At the ωB97M-V/SMD//B3LYP-D4 with no outer waters level, aqueous [AsO3(C2H4NO2)]²⁻ (distorted tetrahedral, singlet, ligand bound by 1 amine N; ligand, in any protonation state: glycinate) shows an energy of the highest occupied molecular orbital of -9.647 eV, a lowest unoccupied molecular orbital (LUMO) energy (state may be diffuse) of 0.918 eV, a ΔG_solv (implicit solvent) of -909.4 kJ mol⁻¹ and a molecular dipole moment referenced to the center of mass of 9.79 D.